Simulation summary

At the HSE06 on r²SCAN geometries level, an In atom (bonded to 5 O; to 6 O without the defect; 2.42 Å from the defect) at an O vacancy (charge +2; the missing O was bonded to 3 In and 1 Zn; nearest metals In at 2.2 Å, In at 2.4 Å, In at 2.4 Å, Zn at 2.9 Å and Ga at 3.5 Å) in amorphous multicomponent oxide with In, Ga and Zn cations in a mole ratio of 2:1:1 (remark: such values missed their lab check, which had only other elements; a learned potential made the glass; includes a lasting rearrangement of the glass) shows a quadrupole coupling C_Q of ¹¹⁵In of 291 MHz.
According to rev-vdW-DF2, the reaction Ir(EtCp)(cod)* → Ir(EtCp)* + cod* on Ir(111) precovered with 5.6 CO per nm² (1.61 nm² cell, cod: 1,5-cyclooctadiene) (remark: the barrier may be too high, as the path starts above the reactants' lowest state; DFT didn't follow the whole path) has a Ir-C distance in the transition state (breaking bond) of 2.30 Å, a magnitude of the transition state's imaginary frequency (rigid slab) of 151 cm-1, a net Bader charge on the adsorbate in the transition state of 0.68 e and a zero-point correction to the forward barrier of -0.18 eV.
According to ωB97M-V//ωB97X-D3(BJ), the oxidative addition RhH(PF3)3(g) + H2O(g) → RhH2(OH)(PF3)3(g) has a Eckart tunneling factor at the highest transition state (100 °C) of 2.8, a Eckart tunneling factor at the highest transition state (200 °C) of 1.8, a Eckart tunneling factor at the highest transition state (300 °C) of 1.5 and a Eckart tunneling factor at the highest transition state (400 °C) of 1.3.
According to r²SCAN-D4/SMD//B3LYP-D4, the reaction SiF3(CH2SiH3) + NH2OH → SiH3(CH3) + SiF3(ONH2) in aqueous solution (solutes in molecular (undissociated) form, 1 M in pure water, implicit solvation only) (remark: checked against only a few measurements) has a Gibbs energy of reaction at 25 °C of -69.3 kJ/mol.
According to PBE0-D3(BJ)//ωB97X-D3(BJ), gaseous AuCl (name: gold monochloride) has an adiabatic electron affinity of 2.11 eV.
At the r²SCAN-D4//ωB97X-D3(BJ) level, the gas-phase abstraction Cu(P(CH3)3)Cp + OH → Cu(P(CH2)(CH3)2)Cp + H2O (remark: the same calculation in ωB97M-V missed its lab check on transition metals' reaction enthalpies) shows a reaction enthalpy at 298 K of -82.7 kJ/mol.
According to PBEsol on HSE06 geometries, S_O in hafnium zirconate (No. 7) (polar orthorhombic phase, Hf and Zr in alternate (001) planes, charge +1, spin 1/2, on the O site with 2 Hf and 1 Zr at a mean 2.11 Å, about C1 symmetry, nucleus: O with 2 Zr at 2.14 to 2.28 Å and 2 Hf at 2.15 to 2.30 Å, 2.75 Å from the atom with the most spin) (remark: this charge is never the stable one) has an isotropic ¹⁷O hyperfine coupling a of -12.0 MHz, an axial ¹⁷O hyperfine coupling b (A∥ = a + 2b) of -9.63 MHz, a quadrupole coupling eQVzz/h of ¹⁷O of 1.06 MHz and a net spin on the atom (in its Voronoi cell) of 0.063 electrons.
At the optB88-vdW//rev-vdW-DF2 level, the reaction Ni(dmap)2* → Ni(dmap)* + dmap* on Al/Ni-terminated NiAl(110) precovered with 11.0 H per nm² (1.64 nm² cell, dmap: 1-dimethylamino-2-propoxide) (remark: the same calculation in rev-vdW-DF2 missed its lab check on clean surfaces' barriers; the barrier may be far too high, as the path may not begin at the reactant's lowest pose; the saddle has no imaginary mode on a rigid slab; the surface itself rearranges; a lower path may have been missed; any barrier to entering the layer is left out; DFT didn't follow the whole path) shows an energy of the transition state relative to the gas-phase reactant of -1.64 eV.
At the BEEF-vdW on rev-vdW-DF2 geometries level, an ordered monolayer of the amine C12H27N (R-NH2 → RNH2*, R = dodecyl) on bare Au(111) (5.49 molecules per nm², 2 per cell) (remark: not checked against measurements; without the herringbone reconstruction) shows a work function of the uncoated surface of 5.37 eV.
At the PBE0-D3(BJ)/SMD//B3LYP-D4 level, the aqueous cleavage of the Si-H bond of Si(OH)-H on an edge of a ten-atom cage cut from silicon and capped with H, as on a (100) face (a cluster model of silicon) by HF with H3O⁺ (with 3 extra water molecules treated explicitly, 1 mol L⁻¹ preassembled etchant, via an associative pathway) (remark: this method missed its lab check) shows a Gibbs energy of the reactant complex relative to the separated reactants (25 °C) of 13.0 kJ/mol, a Gibbs energy of the first transition state relative to the separated reactants (Si-F forms and H transfer, 25 °C) of 45.7 kJ/mol, a Gibbs energy of the intermediate relative to the separated reactants (adduct, 25 °C) of 48.7 kJ/mol, a Gibbs energy of the second transition state relative to the separated reactants (Si-H breaks and 2 H transfers, 25 °C) of 70.1 kJ/mol and a Gibbs energy of the product complex relative to the separated reactants (25 °C) of -63.9 kJ/mol.
According to DD-r²SCAN, Hf on Al's site next to La on Al's site in alpha-Al2O3 (R-3c) (in its lowest form at each charge) (remark: not checked against measurements) has a relaxation volume (charge 0) of 30.2 Å³.
At the HISS level, an N dangling bond (backed by two Si) with added OH near the interface of nitrided SiO2 on Si(001) (2.0 Å into the amorphous SiO2 from interface 2) (remark: one site in one model; the site was built around H, so may be tight; a lower structure may be missing; not checked against measurements) shows a passivation reaction energy (negative if exothermic) exchanging atoms with O2 molecules and H2 molecules (Fermi level at mid-gap of Si) of -1.61 eV and a passivation reaction energy (negative if exothermic) from H2O, releasing 1/2 H2 (Fermi level at mid-gap of Si) of 1.14 eV.
At the HISS level, the V_C–Ge_Si center in 4H-carborundum (at the h site of Si and the k site of C, spin moment 1 μB in charge state -1 and 0 μB in charge state -2) (remark: this method missed its lab check) shows a transition level above valence band (-1/-2) of 3.12 eV and a transition level below conduction band (-1/-2) of 0.56 eV.
According to r²SCAN, HfO2 (Pca21) (polar orthorhombic structure, axes b < c < a, in tension along [100], other stresses relaxed) has a stiffness of the softest long-wavelength acoustic wave (at 4.4% tensile strain) of 49.0 GPa.
At the r²SCAN ΔSCF on r²SCAN+rVV10 geometries level, a C atom (in a molecule with no bond to the surface; bonded to 3 H and C; 2.9 Å above the adsorbate-free surface's top heavy atom) of intact adsorbed (3-aminopropyl)triethoxysilane on amorphous SiO2 with a surface OH density of 4.1 nm⁻² (adsorbed at a surface density of 0.69 × 10¹⁴ per cm²) (remark: not checked against measurements; one small patch, and a learned potential made the glass; the surface is metastable, as it has a lower form) shows a core-level C 1s binding-energy shift (relative to C bonded to 3 H and C in gaseous APTES) of 0.86 eV and an initial-state part of the C 1s shift (relative to C bonded to 3 H and C in gaseous APTES) of 1.34 eV.
According to r²SCAN, an O atom (bonded to 3 In and 1 Zn; 3.68 Å from the defect) at an O vacancy (charge 0; the missing O was bonded to 3 In; nearest metals In at 1.5 Å, In at 2.2 Å, In at 2.6 Å, In at 3.5 Å and Zn at 3.5 Å) in amorphous In-Ga-Zn oxide (In:Ga:Zn = 5:1:6) (remark: such values missed their lab check; a learned potential made the glass; includes a lasting rearrangement of the glass) has a quadrupole coupling C_Q of ¹⁷O of 3.34 MHz and a field-gradient asymmetry η of 0.78.
According to r²SCAN, an Zn atom on the Ga site of a Ga dangling bond backed by three N, near the interface of SiO2 on the polar faces of GaN (in the GaN, 0.6 Å away from interface 1 with SiO2, gallium face (0001)) (remark: one site in one model; shallow levels aren't counted) has a stable charge across the gap of GaN of 0.00 e.
At the PW6B95-D3(BJ)//ωB97X-D3(BJ) level, the reaction of gaseous SiH(N(CH3)2)3 with SiH2Cl2 to give SiHCl(N(CH3)2)2 and SiH2ClN(CH3)2 (remark: not checked against measurements) shows a reaction enthalpy at 298 K of -23.7 kJ/mol.
At the PBEsol ΔSCF on r²SCAN+rVV10 geometries level, a Co atom (in C6H5CoO; bonded to 6 C, and to 4 Cu of the surface) of the adsorbed product of the step CoCp(CO)2 → Co(C5H5)(CO)* + CO* on adsorbate-free Cu(110) (adsorbed at a surface density of 0.93 × 10¹⁴ per cm²) (remark: not checked against measurements; the product may have lower forms; less sure for a transition metal in a compound) shows a core-level Co 2p3/2 binding-energy shift (relative to Co bonded to 7 C in gaseous CoCp(CO)2, after adding the adsorbate-free surface's work function) of -3.39 eV.
At the rev-vdW-DF2 level, hydrogen transfer to the surface (SiH3CH3* → SiH2CH3* + H*) on Si-terminated C54-TiSi2(111) with an initial I adatom density of 5.9 nm⁻² (in-plane cell area 1.36 nm²) (remark: this method missed its lab check on clean surfaces' barriers; the surface itself rearranges; the layer has a lower arrangement that the search missed; the layer rearranges into a higher form than its reference, and a lower one may exist) shows a reverse activation barrier from the separately adsorbed products of 0.99 eV.
At the LAK on r²SCAN geometries level, a Zn atom (bonded to 4 O; 3.34 Å from the defect) at an O vacancy holding two H (charge 0; as two H on metals; the missing O was bonded to 1 Ga and 3 Zn; nearest metals Ga at 1.8 Å, Zn at 2.0 Å, Zn at 2.7 Å, Zn at 2.8 Å and Zn at 3.1 Å) in amorphous Ga-Zn oxide (Ga:Zn = 1:5) (remark: such values missed their lab check; a learned potential made the glass) shows a quadrupole coupling C_Q of ⁶⁷Zn of 14.4 MHz.
At the r²SCAN level, CdTe (F-43m) (in biaxial tension in (110), equal strains in the plane, free along its normal) (remark: past the first instability in r2SCAN) shows a volume change (at 12% biaxial strain) of 17.0 %, a volume change (at 14% biaxial strain) of 20.8 %, a volume change (at 16% biaxial strain) of 25.1 % and a volume change (at 18% biaxial strain) of 29.7 %.
At the collision-limit rate theory on PW6B95-D3(BJ)//ωB97X-D3(BJ) level, the gas-phase ligand exchange YCl3 + Zn(C2H5)2 → Y(C2H5)Cl2 + Zn(C2H5)Cl (remark: not checked against measurements; no saddle was found, and the real rate may be far lower) shows a log10 of an upper bound on the rate constant in cm³ molecule⁻¹ s⁻¹ (100 °C, high-pressure limit) of -17.4, a log10 of an upper bound on the rate constant in cm³ molecule⁻¹ s⁻¹ (200 °C, high-pressure limit) of -15.6, a log10 of an upper bound on the rate constant in cm³ molecule⁻¹ s⁻¹ (300 °C, high-pressure limit) of -14.4 and a log10 of an upper bound on the rate constant in cm³ molecule⁻¹ s⁻¹ (400 °C, high-pressure limit) of -13.6.
According to RPBE, a Si dangling bond (backed by three Si, a model of the Pb1 centre) near the interface of Si4O5N2 on Si(001) (1.0 Å into the Si from interface 2, total charge 0, reaction: Si• + H2 → Si-H + H) (remark: one path at one site in one model; the same calculation in HSE06 missed its lab check) has a reaction energy from separated reactants to separated products of 1.47 eV.